DFT results

In-Ga-Zn oxide (amorphous, 2:3:1 metal atomic ratio), O atom (bonded to 2 In and 1 Ga; 3.81 Å from the defect) at an O vacancy holding one H (charge -1; as H on metal; the missing O was bonded to 1 In and 2 Ga; nearest metals Ga at 1.7 Å, In at 1.8 Å, Ga at 2.1 Å, Ga at 3.0 Å and Ga at 3.5 Å); HSE06 on r²SCAN geometries (remark: such values missed their lab check; a learned potential made the glass; the structure isn't a minimum in HSE06; metals trap two of the electrons, and in HSE06 such forms are almost never as stable as charge +1; includes a lasting rearrangement of the glass); quadrupole coupling C_Q of ¹⁷O: 5.18 MHz
a-InZnO (In:Zn = 2:1), O atom (bonded to 4 In; 2.66 Å from the defect) at an O vacancy holding two H (charge +2; as one H on metal and a hydroxyl; the missing O was bonded to 4 In; nearest metals In at 1.9 Å, In at 2.0 Å, In at 2.4 Å, In at 2.6 Å and In at 3.3 Å); HSE06 on r²SCAN geometries (remark: such values missed their lab check; a learned potential made the glass; includes a lasting rearrangement of the glass); quadrupole coupling C_Q of ¹⁷O: -2.19 MHz
a-GaZnO (Ga:Zn = 2:1), O atom (bonded to 1 Ga and 2 Zn; 2.73 Å from the defect) at an O vacancy holding one H (charge -1; as H on metal; the missing O was bonded to 2 Ga and 1 Zn; nearest metals Ga at 1.8 Å, Ga at 1.9 Å, Ga at 3.1 Å, Ga at 3.1 Å and Zn at 3.3 Å); LAK on r²SCAN geometries (remark: such values missed their lab check; a learned potential made the glass; metals trap two of the electrons; the sign means little, as η is near 1); quadrupole coupling C_Q of ¹⁷O: -4.43 MHz
a-GaZnO (Ga:Zn = 5:1), O atom (bonded to 2 Ga at 1.80 to 1.97 Å), undefected host, quenched structure no. 6; LAK on r²SCAN geometries (remark: such values missed their lab check; a learned potential made the glass); quadrupole coupling C_Q of ¹⁷O: 6.05 MHz
a-InGaO (In:Ga = 2:1), O atom (bonded to 2 In and 1 Ga at 1.83 to 2.26 Å), undefected host, quenched structure no. 7; r²SCAN with semicore states (remark: such values missed their lab check; a learned potential made the glass); quadrupole coupling C_Q of ¹⁷O: 4.05 MHz
a-InGaO (In:Ga = 1:5), O atom (of a hydroxyl; neighbours Ga at 1.93 Å (which has 4 O), Ga at 2.03 Å (5 O), In at 2.46 Å (6 O); H at 0.997 Å; 1.0 Å from the defect) at interstitial H (charge +1; as a hydroxyl; nearest metals Ga at 2.5 Å, In at 2.6 Å, Ga at 2.6 Å, Ga at 2.7 Å and In at 2.8 Å); HSE06 on r²SCAN geometries (remark: such values missed their lab check; a learned potential made the glass); quadrupole coupling C_Q of ¹⁷O: -4.86 MHz; field-gradient asymmetry η: 0.63
amorphous In-Ga-Zn oxide (In:Ga:Zn = 2:1:3), O atom (bonded to 2 In and 1 Zn; 3.78 Å from the defect) at interstitial H (charge -1; as a hydroxyl; nearest metals Zn at 2.5 Å, Zn at 2.5 Å, In at 2.7 Å, Ga at 2.7 Å and Zn at 3.2 Å); HSE06 on r²SCAN geometries (remark: such values missed their lab check; a learned potential made the glass; it may ionize in a larger cell; metals trap two of the electrons, and in HSE06 such forms are almost never as stable as charge +1); quadrupole coupling C_Q of ¹⁷O: 5.19 MHz
In-Ga-Zn oxide (amorphous, 1:4:1 metal atomic ratio), O atom (bonded to 2 Ga and 1 Zn at 1.82 to 2.06 Å), undefected host, quenched structure no. 5; r²SCAN with semicore states (remark: such values missed their lab check; a learned potential made the glass); quadrupole coupling C_Q of ¹⁷O: 4.80 MHz
a-GaZnO (Ga:Zn = 1:5), O atom (bonded to 1 Ga and 3 Zn; 2.76 Å from the defect) at an O vacancy with one H 2.4 Å away (charge -1; as H on metal; the missing O was bonded to 4 Zn; the metals nearest to the vacant site are Zn at 1.6 Å, Zn at 1.6 Å, Zn at 1.8 Å, Zn at 2.3 Å and Zn at 3.2 Å); DFT-r2SCAN (remark: such values missed their lab check; a learned potential made the glass; the structure isn't a minimum in HSE06; it may ionize in a larger cell; metals trap two of the electrons, and in HSE06 such forms are almost never as stable as charge +1); quadrupole coupling C_Q of ¹⁷O: 4.82 MHz; field-gradient asymmetry η: 0.36
amorphous Ga-Zn oxide (Ga:Zn = 1:1), O atom (bonded to 1 Ga and 2 Zn at 1.82 to 1.91 Å) (the lower in coupling of 2 such), defect-free, quenched sample 7; LAK on r²SCAN geometries (remark: such values missed their lab check; a learned potential made the glass; the sign means little, as η is near 1); quadrupole coupling C_Q of ¹⁷O: -4.88 MHz
amorphous In-Ga oxide (In:Ga = 1:2), O atom (bonded to 1 In and 2 Ga; 3.63 Å from the defect) at interstitial H (charge +1; as a hydroxyl; nearest metals Ga at 2.3 Å, Ga at 2.4 Å, In at 2.5 Å, Ga at 3.0 Å and In at 3.0 Å); LAK on r²SCAN geometries (remark: such values missed their lab check; a learned potential made the glass); quadrupole coupling C_Q of ¹⁷O: 4.41 MHz
In-Ga-Zn oxide (amorphous, 3:2:1 metal atomic ratio), O atom (bonded to 1 In, 1 Ga and 1 Zn; 2.57 Å from the defect) at an O vacancy holding one H (charge -1; as H on metal; the missing O was bonded to 1 In and 2 Ga; nearest metals Ga at 1.8 Å, In at 2.4 Å, Ga at 2.8 Å, In at 3.4 Å and Ga at 3.5 Å); LAK on r²SCAN geometries (remark: such values missed their lab check; a learned potential made the glass; it may ionize in a larger cell; metals trap two of the electrons, and in HSE06 such forms are almost never as stable as charge +1); quadrupole coupling C_Q of ¹⁷O: 6.09 MHz
a-GaZnO (Ga:Zn = 1:2), O atom (bonded to 1 Ga and 3 Zn; 3.73 Å from the defect) at an O vacancy (charge +2; the missing O was bonded to 1 Ga and 3 Zn; nearest metals Ga at 1.8 Å, Zn at 2.2 Å, Zn at 2.3 Å, Zn at 2.3 Å and Zn at 3.1 Å); DFT-r2SCAN (remark: such values missed their lab check; a learned potential made the glass); quadrupole coupling C_Q of ¹⁷O: 2.36 MHz; field-gradient asymmetry η: 0.64